Within HSEsol, Al2TeS2 (I41md, #109) is found to have a volume of 24.8 Å³ per atom.

Sc3MgAu2In3 (P-62m, #189) (spin polarization neglected) was studied in r2SCAN, where its ΔHf equals -0.58 eV atom⁻¹.

TlCaBr3 (R3c, #161) was studied in r²SCAN+rVV10, where its ΔHf equals -1.75 eV atom⁻¹.

TiOF (P21/c) was studied in r²SCAN+U, where its total magnetic moment per atom equals 0.00 μ_B/atom.

CeRe2O7 (Cmcm) was studied in r²SCAN+U (remark: the magnetic order is undecided), where its largest atom-resolved magnetic moment equals 0.96 Bohr magnetons, its magnetic polarization J equals 0.20 T, its abs((N_↑ − N_↓)/(N_↑ + N_↓)) at EF equals 20 % and its energy by which FM order is favored over the best competing order equals -7 meV per magnetic atom.

U2Mo3Si4 (P21/c, #14) was studied in PBEsol, where its volume equals 16.2 Å³ per atom.

Within r2SCAN, Li8U3N8 (I-4m2) is found to have a total magnetic moment per atom of 0.05 μ_B/atom.

Within r2SCAN, Ni2MnS3 (P63/mcm) is found to have a volume of 15.0 Å³ per atom.

Ni2Mn5O12 (R-3) was studied in PBE, where its ΔHf equals -1.47 eV atom⁻¹.

Within HSE06, K2Be(SO4)2 (P3) is found to have a total magnetic moment per atom of 0.00 μ_B/atom.

Sr2MnFeO6 (Cc, #9) was studied in r²SCAN+U, where its mass per unit volume equals 5.31 g/cm3 and its formation energy with respect to competing phases equals 42 meV/atom.

ordered Rb0.5Na0.5BeF3 (Immm, #71) was studied in r2SCAN, where its volume equals 14.4 Å³ per atom.